α-Al2O3, cobalt in an interstitial position, charge 0, spin 1/2, about C1 symmetry, nucleus: Al with 6 O at 1.89 to 1.95 Å, 2.31 Å from the atom with the most spin; DD-PBE0 on HSE06 geometries (remark: this charge is never the stable one); ²⁷Al quadrupolar coupling constant: -3.70 MHz; spin density integrated over the atom's Voronoi cell: -0.005 electrons